Simulation summary

We ran r2SCAN meta-GGA on a (110)-oriented Ta18AgGe11 surface (C2, monoclinic) and found that its surface energy γ is 1.76 J/m2. We ran r2SCAN meta-GGA on a (110)-oriented Ag2AlBS4 surface (I-4, tetragonal) and found that its surface energy γ is 0.69 J/m2. We ran r2SCAN+U on the (110) surface of NiGeTeO6 (P42nm) and found that its surface energy γ is 1.27 J/m2. We ran r2SCAN+rVV10 on the (11-1) surface of HfZrO4 (P21) and found that its surface energy γ is 1.64 J/m2. We ran r2SCAN meta-GGA on a (4-1-32)-oriented KZn4Sb3O12 surface (R3, rhombohedral) (remark: may be polar) and found that its surface energy γ is 1.24 J/m2. When a (110)-oriented half-Heusler MgPdSb surface is calculated with r2SCAN+rVV10, the surface energy γ is 1.13 J/m2. We ran r2SCAN meta-GGA on a (001)-oriented Lu17Al6VO36 surface (P1, triclinic) (remark: may be polar) and found that its surface energy γ is 1.58 J/m2. When the (061) surface of CrB-type HfAl (Cmcm) is calculated with DFT (PBEsol), the surface energy γ is 2.01 J/m2. When a (100)-oriented ZrAu3 surface (Pmmn, orthorhombic) is calculated with r2SCAN+rVV10, the surface energy γ is 1.68 J/m2. We ran r2SCAN meta-GGA on a (0001)-oriented Gd3YO6 surface (R-3, rhombohedral) and found that its surface energy γ is 1.28 J/m2. We ran r2SCAN meta-GGA on a (10-11)-oriented LaPt3Ga2 surface (P6/mmm, hexagonal) and found that its surface energy γ is 1.27 J/m2. When a (112)-oriented Ag2SnTe3 surface (Imm2, orthorhombic) is calculated with r2SCAN+rVV10, the surface energy γ is 0.38 J/m2. When the (10-12) surface of Ti3SnN2 (P63/mmc) is calculated with r2SCAN meta-GGA, the surface energy γ is 1.29 J/m2. We ran r2SCAN+rVV10 on a (11-1)-oriented CuSn2As3 surface (Cc, monoclinic) and found that its surface energy γ is 0.73 J/m2. We ran r2SCAN meta-GGA on a (101)-oriented Si6O11(C4H10N2)(OH)2 surface (C2/c, monoclinic) and found that its surface energy γ is 1.22 J/m2. When a (02-27)-oriented Ba3Lu4O9 surface (R32, rhombohedral) is calculated with r2SCAN+rVV10, the surface energy γ is 1.23 J/m2. We ran r2SCAN meta-GGA on a (111)-oriented CePt3B surface (P4mm, tetragonal) and found that its surface energy γ is 1.30 J/m2. We ran r2SCAN meta-GGA on a (110)-oriented Ca8Mg8(NO4)(AsO4)7F8 surface (C2, monoclinic) and found that its surface energy γ is 0.94 J/m2. When a (11-21)-oriented Mg5CdS6 surface (P31m, trigonal) is calculated with r2SCAN+rVV10, the surface energy γ is 0.91 J/m2. When a (001)-oriented Ca3AlN3 surface (P21/c, monoclinic) is calculated with r2SCAN meta-GGA, the surface energy γ is 1.09 J/m2. We ran r2SCAN meta-GGA on a (111)-oriented Ta2VIr surface (Fm-3m, cubic) and found that its surface energy γ is 3.08 J/m2. We ran r2SCAN meta-GGA on the (10-12) surface of Eu2In3Al (P3m1) and found that its surface energy γ is 0.84 J/m2. We ran DFT (PBEsol) on a (111)-oriented Ca32Ti7MoN32 surface (P1, triclinic) and found that its surface energy γ is 1.05 J/m2. When the (10-1) surface of Ag8In7IrTe8Se8 (C2) is calculated with r2SCAN+rVV10, the surface energy γ is 0.42 J/m2. We ran r2SCAN meta-GGA on a (10-10)-oriented Zr5CuBi3 surface (P63/mcm, hexagonal) and found that its surface energy γ is 1.03 J/m2. When a (310)-oriented CdZn2S3 surface (C2221, orthorhombic) is calculated with r2SCAN meta-GGA, the surface energy γ is 0.50 J/m2. When a (401)-oriented octasulfur monoxide surface (Pca21, orthorhombic) is calculated with r2SCAN+rVV10, the surface energy γ is 0.17 J/m2. When the (13-1) surface of ZnXe7I8F56 (C2/m) is calculated with r2SCAN+rVV10, the surface energy γ is 0.16 J/m2. We ran DFT (PBEsol) on the (031) surface of Lu7Ni2Te2 (Imm2) (no spin) and found that its surface energy γ is 1.11 J/m2. When a (111)-oriented MnCo10B3 surface (Fm-3m, cubic) is calculated with r2SCAN meta-GGA, the surface energy γ is 2.35 J/m2. We ran r2SCAN meta-GGA on a (11-20)-oriented Sr3PbNiO6 surface (R-3c, rhombohedral) and found that its surface energy γ is 0.93 J/m2. When a (012)-oriented Sr2CuGeSi2 surface (Fmmm, orthorhombic) is calculated with r2SCAN meta-GGA, the surface energy γ is 0.92 J/m2.